Relaxed structures from a DFT study of C2H4 adsorbed on bare hexagonal La2O3(0001)

They can include metastable forms and reference structures, such as a clean host or a free molecule. Learned potentials proposed many of the starting structures, and made any amorphous part.

A slab (C2H4La36O54), relaxed in r2SCAN+rVV10 with the first 45 atoms held:
96
Lattice="11.7859 0 0 -5.893 10.2069 0 0 0 31" pbc="T T F"
O 1.963 1.134 5
O 5.891 1.134 5
O 9.82 1.134 5
O -0.001 4.536 5
O 3.927 4.536 5
O 7.856 4.536 5
O -1.966 7.938 5
O 1.963 7.938 5
O 5.891 7.938 5
La -0.001 2.267 5.603
La 3.928 2.267 5.603
La 7.856 2.267 5.603
La -1.965 5.67 5.603
La 1.963 5.67 5.603
La 5.892 5.67 5.603
La -3.93 9.072 5.603
La -0.001 9.072 5.603
La 3.928 9.072 5.603
O 3.926 0 7.106
O 7.855 0 7.106
O 11.784 0 7.106
O 1.962 3.402 7.106
O 5.891 3.402 7.106
O 9.819 3.402 7.106
O -0.002 6.805 7.106
O 3.926 6.805 7.106
O 7.855 6.805 7.106
La 1.96 1.131 8.585
La 5.888 1.131 8.585
La 9.817 1.131 8.585
La -0.005 4.533 8.585
La 3.924 4.533 8.585
La 7.853 4.533 8.585
La -1.969 7.936 8.585
La 1.96 7.936 8.585
La 5.888 7.936 8.585
O -0.004 2.265 9.241
O 3.924 2.265 9.241
O 7.853 2.265 9.241
O -1.968 5.668 9.241
O 1.96 5.668 9.241
O 5.889 5.668 9.241
O -3.933 9.07 9.241
O -0.004 9.07 9.241
O 3.924 9.07 9.241
O 1.959 1.131 11.028
O 5.888 1.132 11.029
O 9.818 1.132 11.03
O -0.004 4.532 11.03
O 3.925 4.533 11.028
O 7.852 4.534 11.014
O -1.969 7.937 11.03
O 1.959 7.936 11.024
O 5.889 7.936 11.029
La -0.002 2.264 11.689
La 3.921 2.264 11.688
La 7.853 2.272 11.679
La -1.974 5.665 11.679
La 1.961 5.668 11.679
La 5.894 5.665 11.679
La -3.933 9.073 11.689
La -0.004 9.071 11.68
La 3.924 9.07 11.68
O 1.964 3.411 13.163
O 5.902 3.407 13.153
O 9.8 3.411 13.151
O 0.002 6.805 13.172
O 3.918 6.805 13.168
O 7.855 6.784 13.151
O -1.959 10.202 13.164
O 1.96 10.199 13.168
O 5.878 10.197 13.163
La 1.958 1.131 14.715
La 5.895 1.13 14.652
La 9.809 1.126 14.652
La -0.003 4.543 14.653
La 3.926 4.541 14.651
La 7.855 4.535 14.664
La -1.961 7.934 14.654
La 1.958 7.935 14.676
La 5.881 7.934 14.654
O -0.023 2.277 15.243
O -3.933 9.05 15.248
O 3.945 2.278 15.256
O 7.854 2.264 15.267
O -1.966 5.67 15.27
O 1.961 5.665 15.286
O 5.888 5.67 15.266
O -0.007 9.073 15.284
O 3.923 9.07 15.28
H 3.458 0.605 17.599
H 2.24 2.73 17.59
C 2.411 0.652 17.88
C 1.75 1.805 17.875
H 0.704 1.868 18.148
H -3.957 9.926 18.157

A slab (C2H4La36O54), relaxed in r2SCAN+rVV10 with the first 45 atoms held:
96
Lattice="11.7859 0 0 -5.893 10.2069 0 0 0 31" pbc="T T F"
O 1.963 1.134 5
O 5.891 1.134 5
O 9.82 1.134 5
O -0.001 4.536 5
O 3.927 4.536 5
O 7.856 4.536 5
O -1.966 7.938 5
O 1.963 7.938 5
O 5.891 7.938 5
La -0.001 2.267 5.603
La 3.928 2.267 5.603
La 7.856 2.267 5.603
La -1.965 5.67 5.603
La 1.963 5.67 5.603
La 5.892 5.67 5.603
La -3.93 9.072 5.603
La -0.001 9.072 5.603
La 3.928 9.072 5.603
O 3.926 0 7.106
O 7.855 0 7.106
O 11.784 0 7.106
O 1.962 3.402 7.106
O 5.891 3.402 7.106
O 9.819 3.402 7.106
O -0.002 6.805 7.106
O 3.926 6.805 7.106
O 7.855 6.805 7.106
La 1.96 1.131 8.585
La 5.888 1.131 8.585
La 9.817 1.131 8.585
La -0.005 4.533 8.585
La 3.924 4.533 8.585
La 7.853 4.533 8.585
La -1.969 7.936 8.585
La 1.96 7.936 8.585
La 5.888 7.936 8.585
O -0.004 2.265 9.241
O 3.924 2.265 9.241
O 7.853 2.265 9.241
O -1.968 5.668 9.241
O 1.96 5.668 9.241
O 5.889 5.668 9.241
O -3.933 9.07 9.241
O -0.004 9.07 9.241
O 3.924 9.07 9.241
O 1.96 1.131 11.028
O 5.888 1.132 11.029
O 9.818 1.132 11.029
O -0.004 4.532 11.03
O 3.925 4.532 11.028
O 7.853 4.534 11.014
O -1.969 7.936 11.03
O 1.96 7.936 11.024
O 5.889 7.936 11.029
La -0.002 2.264 11.689
La 3.921 2.264 11.689
La 7.853 2.271 11.679
La -1.974 5.665 11.679
La 1.961 5.667 11.679
La 5.894 5.665 11.679
La -3.933 9.073 11.689
La -0.004 9.071 11.679
La 3.924 9.07 11.68
O 1.962 3.411 13.162
O 5.904 3.408 13.152
O 9.802 3.409 13.151
O 0.003 6.806 13.172
O 3.918 6.803 13.168
O 7.854 6.784 13.151
O -1.958 10.2 13.163
O 1.958 10.198 13.168
O 5.878 10.198 13.162
La 1.959 1.13 14.716
La 5.896 1.129 14.651
La 9.81 1.126 14.653
La -0.003 4.542 14.652
La 3.926 4.541 14.651
La 7.854 4.534 14.664
La -1.961 7.933 14.653
La 1.958 7.934 14.675
La 5.88 7.933 14.653
O -0.022 2.275 15.246
O -3.933 9.049 15.247
O 3.945 2.277 15.253
O 7.854 2.264 15.267
O -1.966 5.669 15.268
O 1.961 5.664 15.285
O 5.888 5.67 15.267
O -0.007 9.072 15.285
O 3.923 9.069 15.278
H 3.483 0.604 17.598
H 2.248 2.72 17.593
C 2.435 0.642 17.88
C 1.765 1.79 17.877
H 0.719 1.845 18.151
H -3.925 9.912 18.157

A slab (C2H4La36O54), relaxed in r2SCAN+rVV10 with the first 45 atoms held:
96
Lattice="11.7859 0 0 -5.893 10.2069 0 0 0 31" pbc="T T F"
O 1.963 1.134 5
O 5.891 1.134 5
O 9.82 1.134 5
O -0.001 4.536 5
O 3.927 4.536 5
O 7.856 4.536 5
O -1.966 7.938 5
O 1.963 7.938 5
O 5.891 7.938 5
La -0.001 2.267 5.603
La 3.928 2.267 5.603
La 7.856 2.267 5.603
La -1.965 5.67 5.603
La 1.963 5.67 5.603
La 5.892 5.67 5.603
La -3.93 9.072 5.603
La -0.001 9.072 5.603
La 3.928 9.072 5.603
O 3.926 0 7.106
O 7.855 0 7.106
O 11.784 0 7.106
O 1.962 3.402 7.106
O 5.891 3.402 7.106
O 9.819 3.402 7.106
O -0.002 6.805 7.106
O 3.926 6.805 7.106
O 7.855 6.805 7.106
La 1.96 1.131 8.585
La 5.888 1.131 8.585
La 9.817 1.131 8.585
La -0.005 4.533 8.585
La 3.924 4.533 8.585
La 7.853 4.533 8.585
La -1.969 7.936 8.585
La 1.96 7.936 8.585
La 5.888 7.936 8.585
O -0.004 2.265 9.241
O 3.924 2.265 9.241
O 7.853 2.265 9.241
O -1.968 5.668 9.241
O 1.96 5.668 9.241
O 5.889 5.668 9.241
O -3.933 9.07 9.241
O -0.004 9.07 9.241
O 3.924 9.07 9.241
O 1.961 1.131 11.029
O 5.887 1.131 11.03
O 9.818 1.131 11.024
O -0.004 4.534 11.028
O 3.925 4.532 11.028
O 7.853 4.533 11.029
O -1.969 7.935 11.014
O 1.96 7.935 11.03
O 5.888 7.935 11.03
La -0.004 2.266 11.679
La 3.924 2.268 11.69
La 7.853 2.265 11.68
La -1.968 5.673 11.679
La 1.963 5.665 11.689
La 5.886 5.666 11.688
La -3.927 9.066 11.679
La -0.01 9.066 11.679
La 3.924 9.069 11.68
O -1.97 10.181 13.149
O 7.858 0 13.169
O 11.776 0.002 13.172
O 1.947 3.396 13.16
O 5.902 3.395 13.163
O 9.819 3.392 13.169
O -3.92 6.81 13.152
O -0.019 6.81 13.151
O 3.924 6.81 13.164
La 1.95 1.125 14.652
La 5.899 1.126 14.651
La 9.82 1.13 14.675
La -0.011 4.53 14.652
La 3.926 4.531 14.715
La 7.858 4.527 14.653
La -1.97 7.936 14.664
La 1.959 7.942 14.652
La 5.887 7.941 14.653
O 3.925 2.242 15.239
O 0 2.268 15.287
O 7.855 2.264 15.279
O -1.97 5.665 15.265
O 1.94 5.679 15.254
O 5.905 5.676 15.251
O -3.936 9.07 15.269
O -0.003 9.071 15.267
O 3.924 9.066 15.282
H 2.384 3.981 17.578
H 3.651 6.079 17.616
C 3.43 4 17.866
C 4.117 5.137 17.886
H 3.882 3.051 18.127
H 5.163 5.172 18.168
